First-principles data

NaOCN [R3m, no. 160]; r2SCAN meta-GGA; position of the strongest infrared absorption band 2270 cm⁻¹; highest infrared intensity among the vibrational modes 951 km/mol; sum of IR intensities 1343 km/mol; ωLO,max 2342 cm⁻¹